Calculated properties

[DD-PBE0 on HSE06 geometries] wurtzite AlN, sulfur-lithium pair (SN–LiAl), charge +2, spin 3/2, about C3v symmetry, nucleus: Al with 4 N at 1.87 to 1.89 Å, 1.89 Å from the atom with the most spin, mean of 6 alike (remark: the ground state is unsure; the isotropic part lacks core polarization): a_iso(²⁷Al) = -9.16 MHz, b(²⁷Al) = (A∥ − A_iso)/2 = 0.29 MHz